Calculated properties

| formula | symmetry | functional | result | experiment |
|---|---|---|---|---|
| HfRh2Sn2 | Pmmn | DFT-r2SCAN | theoretical density 10.65 g/cm^3; E_hull (compound itself excluded from the hull) 21 meV per atom; crystal binding energy relative to isolated atoms 5.45 eV per atom; total density of states (TDOS) at EF 0.41 per eV per atom | - |
| Mn2FeRu | P4/mmm | DFT-r2SCAN | theoretical density 8.33 g/cm^3; E_hull (compound itself excluded from the hull) 68 meV per atom; crystal binding energy relative to isolated atoms 4.39 eV per atom; total density of states (TDOS) at EF 0.72 per eV per atom | - |
| AlZn2Ru4Mn2Mo3 | I4/mmm | DFT-r2SCAN | theoretical density 9.50 g/cm^3; E_hull (compound itself excluded from the hull) 108 meV per atom; crystal binding energy relative to isolated atoms 4.71 eV per atom; total density of states (TDOS) at EF 0.48 per eV per atom | - |
| Mn2Pt | Cmcm | DFT-r2SCAN | theoretical density 11.49 g/cm^3; E_hull (compound itself excluded from the hull) -3 meV per atom; crystal binding energy relative to isolated atoms 4.62 eV per atom; total density of states (TDOS) at EF 0.29 per eV per atom | - |
| Mg-Mn-Al compound Mg2MnAl3 | Pmna | DFT-r2SCAN | theoretical density 2.96 g/cm^3; crystal binding energy relative to isolated atoms 3.02 eV per atom; total density of states (TDOS) at EF 0.465 per eV per atom | - |
| In2NiGeO6 | P1 | r2SCAN+U | theoretical density 6.64 g/cm^3; E_hull (compound itself excluded from the hull) 55 meV per atom | - |
| magnesium selenide | Fm-3m | DFT-r2SCAN | theoretical density 3.03 g/cm^3; E_hull (compound itself excluded from the hull) 147 meV per atom; crystal binding energy relative to isolated atoms 3.44 eV per atom | MgSe (phase not stated): density 4.21 g/cm³, cohesive energy 662 kJ/mol (heats of formation) |
| Be2PN3 | Cmc21 | DFT-r2SCAN | theoretical density 3.23 g/cm^3; E_hull (compound itself excluded from the hull) -164 meV per atom; crystal binding energy relative to isolated atoms 5.39 eV per atom | - |